{"formula": "amorphous In-Ga-Zn oxide (In:Ga:Zn = 2:1:1)", "case": "O atom (bonded to 2 In and 2 Ga; to 1 In and 2 Ga without the defect; 3.10 Å from the defect) at an O vacancy holding two H (charge +2; as one H on metal and a hydroxyl; the missing O was bonded to 1 In, 1 Ga and 2 Zn; nearest metals In at 1.8 Å, Zn at 2.0 Å, Zn at 2.2 Å, Ga at 2.4 Å and Zn at 3.6 Å)", "xc": "HSE06 on r²SCAN geometries", "remark": "such values missed their lab check; a learned potential made the glass", "electric quadrupole coupling constant C_Q of the O-17 nucleus [MHz]": 2.90}
{"formula": "wurtzite GaN", "sg": "P63mc", "case": "As on N's site, charge +1, spin 1/2, about C1 symmetry, nucleus: Ga with 4 N at 1.96 to 1.97 Å, 3.27 Å from the atom with the most spin", "xc": "DFT-HSE06", "remark": "the isotropic part lacks core polarization", "smallest-magnitude principal value of the ⁶⁹Ga hyperfine tensor [MHz]": -16.0, "⁶⁹Ga principal hyperfine coupling constant (second largest in magnitude) [MHz]": -19.1, "largest-magnitude principal value of the ⁶⁹Ga hyperfine tensor [MHz]": -19.7}
{"formula": "oxygen vacancy (V_O) in amorphous indium gallium oxide with In:Ga = 1:1", "case": "sample #6, 180 atoms", "xc": "r²SCAN + transition-state theory", "remark": "a learned potential made the glass; not checked against measurements", "log₁₀ Dq (cm² s⁻¹), q = +2, at 100 °C": -18.1, "log₁₀ Dq (cm² s⁻¹), q = +2, at 200 °C": -14.8, "log₁₀ Dq (cm² s⁻¹), q = +2, at 300 °C": -12.7, "log₁₀ Dq (cm² s⁻¹), q = +2, at 400 °C": -11.3}
{"formula": "amorphous Al2O3 film surface with an areal OH density of 7.2/nm²", "case": "reaction O-[C3H9Si]* + MoF6 → O-MoF5* + [C3H9Si]F at a full inhibitor layer of (dimethylamino)trimethylsilane (bound by SiMe3(NMe2) + H* → SiC3H9* + C2H7N; 2.7 per nm²), less one molecule per cell,, 1.11 nm² surface unit cell", "xc": "r²SCAN+rVV10", "remark": "not checked against measurements; an unconfirmed saddle; one patch of a glass that a learned potential made; the slab has a lower form", "ΔETS (vs. separated reactants) [eV]": 0.03, "activation barrier from the adsorbed state [eV]": 1.06}
{"formula": "indium gallium zinc oxide", "sg": "R3m, No. 160", "case": "tungsten dopant on a zinc site, atoms exchanged with reservoirs of the pure elements", "xc": "r²SCAN with HSE06 band edges", "remark": "an unsure finite-size correction; not checked against measurements", "E_form (EF at midgap) [eV]": -2.95, "ground-state defect charge for EF − EV = Eg/2 [e]": 4}
{"formula": "α-quartz silica", "sg": "P3221, No. 154", "case": "interstitial fluorine neighboring a carbon dopant on an oxygen site, lowest-energy configuration for each charge state", "xc": "DD-r²SCAN", "remark": "the supercell may bias an open shell's anisotropy; not checked against measurements", "minimum principal component of the elastic dipole tensor for q = 0 (positive = expansive) [eV]": 0.5, "median of the three elastic dipole tensor eigenvalues for the defect with charge 0 (positive when the crystal tends to expand) [eV]": 3.7, "P1 in the 0 charge state (elastic dipole principal values ordered P1 ≥ P2 ≥ P3, positive for dilatation of the crystal) [eV]": 8.1}
{"formula": "interstitial O2 molecule in Ga2O3 (amorphous)", "case": "site beside a cavity, triplet O2 when q = 0, no metal–O bond at either end, n-type limit with EF at the CBM, vs. O2 gas", "xc": "DFT-HSE06", "remark": "a learned potential made the glass; not checked against measurements, and a related check on crystals missed; without dispersion; one site in one model", "formation energy of the defect in the 0 charge state [eV]": 0.14, "formation energy of the defect in the -1 charge state [eV]": -0.02, "formation energy of the defect in the -2 charge state [eV]": -0.82}
{"formula": "aqueous-phase attack of the HF2⁻ ion that cleaves the Si–N bond of Si(NH2)3-NHSi(NH2)3 (a cluster representing silicon nitride)", "case": "explicit solvation by 3 further H2O, 1 mol dm⁻³ etchant, by an associative mechanism", "xc": "ωB97M-V/SMD//B3LYP-D4", "remark": "this method missed its lab check", "relative electronic energy of the pre-reactive complex (separated reactants set to zero) [kJ mol⁻¹]": -69.1, "electronic energy change from the separated reactants to the first transition state (forming the Si-F bond) [kJ mol⁻¹]": -51.4, "ΔE_elec of the first intermediate (adduct) vs. separated reactants [kJ mol⁻¹]": -113.0, "electronic energy of TS2 (H transfer) relative to the separated reactants [kJ mol⁻¹]": -53.2, "electronic energy of the second intermediate (adduct) relative to the isolated reactants [kJ mol⁻¹]": -56.5, "electronic energy of TS3 (H transfer) relative to the separated reactants [kJ mol⁻¹]": -44.7}